DFT results

optB86b-vdW gives a 5-layer stack of BN in Ab Bc Ca Bc Ca stacking (bottom-up stacking notation, uppercase anions) (remark: not checked against measurements) an average electrostatic potential at the atoms of layer 2 relative to those of layer 1 (layers numbered from the bottom) of 163.2 mV, an average electrostatic potential at the atoms of layer 3 relative to those of layer 2 (layers numbered from the bottom) of 140.9 mV, an average electrostatic potential at the atoms of layer 4 relative to those of layer 3 (layers numbered from the bottom) of -135.3 mV and an average electrostatic potential at the atoms of layer 5 relative to those of layer 4 (layers numbered from the bottom) of 112.3 mV.